With r2SCAN+U, we obtain for tetragonal MnSbO4 in No. 109 a quadrupole coupling size (Sb) of 64.6 MHz and a highest NQR line (Sb) of 18.8 MHz.

With r2SCAN+U, we obtain for trigonal TlFeOsO6 in No. 149 a quadrupole coupling size (Os) of 0.985 MHz and a highest NQR line (Os) of 0.492 MHz.

Calculations on Ca3AuGa3Sn2 in P-62m with r2SCAN meta-GGA yield a quadrupole coupling size (Au) of 64.4 MHz and a highest NQR line (Au) of 32.2 MHz.

With r2SCAN+rVV10, we obtain for monoclinic CuHgI2 in No. 10 a quadrupole coupling size (Hg) of 302 MHz and a highest NQR line (Hg) of 155 MHz.

Calculations on Ca3Pd2Au2 in C2/m with r2SCAN meta-GGA yield a quadrupole coupling size (Au) of 317 MHz and a highest NQR line (Au) of 159 MHz.

Calculations on tetragonal Y3RuAu2 in No. 123 with r2SCAN meta-GGA yield a quadrupole coupling size (Au) of 67.6 MHz and a highest NQR line (Au) of 33.8 MHz.

With r2SCAN meta-GGA, we obtain for tetragonal NaAuC2 in No. 123 a quadrupole coupling size (Au) of 1260 MHz, a highest NQR line (Au) of 630 MHz and a field gradient Vzz (C) of -4.47 ×10²¹ V/m².

Calculations on orthorhombic Zr2CoAu in No. 38 with r2SCAN meta-GGA yield a quadrupole coupling size (Au) of 480 MHz and a highest NQR line (Au) of 240 MHz.

With r2SCAN meta-GGA, we obtain for tetragonal LaAu2Al2 in No. 139 a quadrupole coupling size (Au) of 54.7 MHz and a highest NQR line (Au) of 27.4 MHz.

Calculations on orthorhombic RbAuS in No. 63 with r2SCAN+rVV10 yield a quadrupole coupling size (Au) of 727 MHz and a highest NQR line (Au) of 364 MHz.

With r2SCAN meta-GGA, we obtain for rhombohedral Ca3Ni6IrB2 in No. 166 a quadrupole coupling size (Ir) of 723 MHz, a highest NQR line (Ir) of 362 MHz and a field gradient Vzz (B) of -0.39 ×10²¹ V/m².

Calculations on PdCu4Au in P21/m with r2SCAN meta-GGA yield a quadrupole coupling size (Au) of 22.8 MHz and a highest NQR line (Au) of 11.4 MHz.

With r2SCAN meta-GGA, we obtain for tetragonal LaAuZnGa2 in No. 119 a quadrupole coupling size (Au) of 128 MHz and a highest NQR line (Au) of 64.0 MHz.

Calculations on Cs2RbOsO4 in C2 with r2SCAN meta-GGA yield a quadrupole coupling size (Os) of 982 MHz and a highest NQR line (Os) of 565 MHz.

With r2SCAN meta-GGA, we obtain for Ba2IrO3 in Immm a quadrupole coupling size (Ir) of 262 MHz and a highest NQR line (Ir) of 132 MHz.

Calculations on tetragonal Co2RuIr in No. 119 with r2SCAN meta-GGA yield a quadrupole coupling size (Ir) of 54.8 MHz and a highest NQR line (Ir) of 27.4 MHz.